DFT results

Compound	Case	Functional	Remark	Result	measured
amorphous Ni₆₀Nb₄₀ with one added Ru atom	optimized from starting points in the largest free-volume pockets, avg. over sites	RPBE on r2SCAN geometries	not checked against measurements; a learned potential made the glass	solution energy with respect to elemental bulk Ru 0.08 eV; E_sol at the TS of the minimum-barrier hop (vs. bulk Ru) 1.37 eV	-
CN adlayer on the Al/Rh-terminated RhAl(110) surface	in-plane cell area 1.01 nm²	r2SCAN+rVV10//rev-vdW-DF2	not checked against measurements; may be far too high, as forms that rebuild the surface were set aside	coverage-dependent average formation energy per adsorbate, θ = 11.9 nm⁻², relative to CH₄, NH₃ and H₂ in the gas phase 3.45 eV; coverage-dependent average formation energy per adsorbate, θ = 13.8 nm⁻², relative to CH₄, NH₃ and H₂ in the gas phase 3.94 eV	-
L12 Cu₃Pt	-	r2SCAN	-	cell parameter a 3.684 Å	a = 3.682 Å (ordered Cu3Au type)
amorphous HfO₂ with 6.7 OH/nm²	reaction Hf(NMe2)4 → HfC8H24N4(H)* (in which the surface's O-H bond parts, with what it took from the surface in brackets; Hf(NMe2)4 = tetrakis(dimethylamido)hafnium) at a full inhibitor layer of 1,3-dimethylimidazol-2-ylidene (bound by IMe + H* → C5H9N2*; 0.8 per nm²), A = 1.19 nm² per cell	optB88-vdW//r2SCAN+rVV10	not checked against measurements; crowded by its periodic images; one patch of a glass that a learned potential made	activation barrier from the adsorbed state 0.71 eV	-
β-Si₃N₄(0001) with 6.0 OH/nm² and 6.0 NH/nm²	bis(dimethylamino)dimethylsilane adsorbed, 1.50 nm² slab cell, gas phase at 10 Pa	transition-state theory on HSE06-D3(BJ)//r2SCAN+rVV10	not checked against measurements; the slab has a lower form	log10 θ_eq of the intact molecule at 250 °C, neglecting reactions -5.0	-
gaseous Mn(OH)(CO)3	name: tricarbonyl(hydroxo)manganese	r2SCAN-D4//ωB97X-D3(BJ)	not checked against measurements	adiabatic ionization energy 8.47 eV	-
gas-phase addition MoO2(acac)2 + H2 → Mo(acac)2(OH)2	acac: acetylacetonate	PBE0-D3(BJ)//ωB97X-D3(BJ) (ωB97X-V for some structures)	not checked against measurements	enthalpy change of the reaction at 298 K -50.7 kJ/mol	-
isolated Ga adatom on the bare GaN(101̄0) surface	-	transition-state theory on HSE06//r2SCAN+rVV10 with r2SCAN+rVV10's prefactor	the same calculation in r2SCAN+rVV10 missed its lab check on barriers	rate constant k_hop(25 °C) per path, second easiest direction 2.8e-07 s⁻¹; rate constant k_hop(100 °C) per path, second easiest direction 0.0020 s⁻¹; rate constant k_hop(250 °C) per path, second easiest direction 47 s⁻¹; rate constant k_hop(400 °C) per path, second easiest direction 13000 s⁻¹	-
monoclinic P21/c HfO₂ with 3.12% cation-site Pb doping and 1.56% of O sites vacant for charge compensation	zero external stress, random alloy modelled by one Hf₃₁PbO₆₃ SQS	r2SCAN	not checked against measurements	shortest cell edge in the pseudocubic setting 5.109 Å; median of the three pseudocubic lattice parameters 5.203 Å; longest pseudocubic lattice parameter 5.294 Å	-
Cu₂O(100) with a bridging OH density of 5.6 nm⁻², as a model of the native oxide on Cu	bis(dimethylamino)dimethylsilane adsorbed, A = 1.43 nm² per cell	r2SCAN+rVV10	-	shortest N–H distance between the molecule and the surface (N in the molecule, H in the surface) 1.83 Å; adsorbate net charge from Bader analysis 0.06 e	-
wurtzite AlN alloyed with Ca and Zr at 16.7% and 16.7% of the cation sites, respectively	(0001) film, in-plane biaxial strain +2%, a single quasi-random Al₃₂Ca₈Zr₈N₄₈ configuration	LDA	the same calculation in r2SCAN+rVV10 missed its lab check	ε_∞,⊥ 5.59; ion-clamped dielectric constant parallel to c 5.82	-
formation of Ru* and F* from RuF* on the Ru(0001) surface with C preadsorbed at an areal density of 3.9 nm⁻²	in-plane cell area 1.02 nm²	harmonic transition-state theory on optB88-vdW//rev-vdW-DF2	the same calculation in rev-vdW-DF2 missed its lab check on clean surfaces' barriers; the search may have missed a lower arrangement of the layer	log10(k_f/s⁻¹) at 200 °C 1.1; log10(k_f/s⁻¹) at 300 °C 3.1; log10(k_f/s⁻¹) at 400 °C 4.5; log10 of the site-normalized backward rate constant in s⁻¹ at unit coverages, 300 °C 11.4	-
4H-SiC (P63mc) doped with 3.8×10²⁰ cm⁻³ Sn (0.781% of the C sublattice)	r2SCAN cell dimensions of the dopant-free crystal, periodic neutral dopants, h site 4-fold coordinated by Si, local point group 3m, spin-orbit effects excluded	LAK on r2SCAN geometries	not checked against measurements; another form is close in energy, and other methods may prefer it	root-mean-square matrix element for electron scattering by dopants, multiplied by the cell volume, at wavevector transfer 1.18 Å⁻¹ and 0.00 eV from the band edge 140 eV Å³	-
gas-phase DEA reaction POF₃ + e⁻ → PF₃ + O⁻	-	ωB97M-V//ωB97X-D3(BJ)	not checked against measurements	0 K thermochemical limit for the reaction 3.97 eV	-
Zr(cyclo[CCHCHCHCH])(CH3)2Cp adsorbed on Si-terminated ZrSi2(021) (axes c < a < b)	-	rev-vdW-DF2	-	closest C(ads)–Si(surf) contact 1.89 Å; closest C(ads)–Zr(surf) contact 2.71 Å; closest H(ads)–Zr(surf) contact 2.35 Å; longest Zr-C bond length in the adsorbate 2.73 Å; d(Zr–H) in the adsorbate 2.29 Å; longest carbon-carbon bond length in the adsorbate 1.44 Å	-
oxygen interstitial defect in amorphous In-Ga-Zn oxide of metal composition In:Ga:Zn = 1:1:2	O_a–O_b peroxo species when q = 0, r(O_a–Ga) = 1.97, 2.05 Å, r(O_b–Ga) = 1.92 Å, r(O_b–Zn) = 1.95 Å	HSE06	a learned potential made the glass; not checked against measurements, and a related check on crystals missed; the RPA puts such levels lower in energy; one site in one model; includes a lasting rearrangement of the glass	(2-/0) level's depth below the conduction band minimum 0.75 eV	-